formula & space group & theory & remark & energy of formation [eV/atom] & experimental value \\
\hline
rock-salt zirconium nitride & Fm$\bar{3}$m & r²SCAN & doubtful: it includes the strain energy of another functional's geometry & -2.0 & formation enthalpy -1.89 eV/atom (298 K) \\